Task: estimate the PBEsol result for Mg$_2$SeTe (No. 156) (remark: without LO-TO splitting).
Answer: ω$_{max}$(Γ) 292 cm-1

Q: What does PBEsol give for GeSn$_9$ (No. 160) (remark: without LO-TO splitting)?
A: The ω$_{max}$(Γ) is 210 cm-1.